We ran DD-PBE0 on HSE06 geometries on a gallium–arsenic divacancy (V$_{Ga}$–V$_{As}$) in gallium arsenide GaAs (charge +1, spin 1/2, about Cs symmetry, nucleus: As with 4 Ga at 2.45 to 2.47 Å, 4.06 Å from the atom with the most spin) (remark: sensitive to the k-mesh) and found that its N↑ − N↓ in the atom's Voronoi cell is 0.041 electrons.
We ran PBEsol on HSE06 geometries on a vacancy on the oxygen sublattice (V$_{O}$) in monoclinic HfO$_{2}$ (P2$_{1}$/c, No. 14) (charge -2, spin 1, on the O site with 4 Hf at a mean 2.20 Å, about C1 symmetry, nucleus: Hf with 6 O at 2.09 to 2.25 Å, 3.25 Å from the atom with the most spin) (remark: the ground state is unsure) and found that its N↑ − N↓ in the atom's Voronoi cell is 0.255 electrons.
When interstitial Zr in monoclinic ZrO2 (P21/c) (charge +3, spin 1/2, about C1 symmetry, nucleus: Zr with 7 O at 2.01 to 2.36 Å and 1 Zr at 2.57 Å, 2.57 Å from the atom with the most spin) is calculated with DD-PBE0 on HSE06 geometries, the N↑ − N↓ in the atom's Voronoi cell is 0.331 electrons.
When the hydrogen-carbon pair (H$_{i}$–C$_{N}$) in beta-Si$_{3}$N$_{4}$ (P6$_{3}$/m, No. 176) (charge -1, spin 1/2, on the N site with 3 Si at a mean 1.74 Å, about Cs symmetry, nucleus: Si with 4 N at 1.73 to 1.84 Å, with the most spin, mean of 2 alike) is calculated with HSE06 (remark: this charge is never the stable one), the N↑ − N↓ in the atom's Voronoi cell is 0.222 electrons, the l = 0 projected spin population in the atom's PAW sphere is 0.006 electrons, the p-projected spin magnetization within the atom's PAW sphere is 0.051 electrons and the integrated d spin density inside the atomic PAW sphere is 0.034 electrons.